DFT results

## TiWAl4 intermetallic (F222, no. 22)
PBE results
net moment: 0.15 μB per atom

## Pd2MnPt3Ni2 intermetallic (Cmmm, no. 65), same cell size and shape as Fe2MnPt3Ni2
LDA results
net moment: 0.56 μB per atom

## AlCoPtNi intermetallic (Pmmm, no. 47), +2% [001] uniaxial strain
LDA results
net moment: 0.41 μB per atom

## YCr3Fe4O12 (C2/m)
PBE+U results
net moment: 0.15 μB per atom

## CrN (I4/mmm), -2.4% uniaxial strain along [110]
LAK results
net moment: 0.00 μB per atom

## MoFe2Al (Fm-3m)
PBEsol results
remark: not the ground state
net moment: 0.20 μB per atom

## nickel cadmium oxide Ni5CdO8 (P1, no. 1)
PBE+U results
net moment: 0.14 μB per atom

## nickel oxide (R-3m, no. 166)
TPSS results
net moment: 0.00 μB per atom

## Fe2CoPt intermetallic (R3m, no. 160)
PBE results
net moment: 1.87 μB per atom

## LaTiO2Te (P4/mmm)
WC results
remark: doubtful
net moment: 0.00 μB per atom

## manganese nickel hydride MnNiH4 (Cmmm, no. 65)
revPBE results
net moment: 0.56 μB per atom

## NbMo2VS8 (P-6m2)
LDA results
net moment: 0.03 μB per atom

## WCr3O8 (Pm)
RPBE results
net moment: 0.63 μB per atom

## Sr2Fe2OS2F2 (I4/mmm, no. 139), spin-polarized, FM
PW91 results
net moment: 0.86 μB per atom

## hafnium vanadium selenide HfVSe4 (Cmmm, no. 65), +3% [100] uniaxial strain
LDA results
net moment: 0.14 μB per atom

## GdYBi2 intermetallic (R-3m, no. 166), same cell size and shape as GdYSb2
PBE results
net moment: 1.74 μB per atom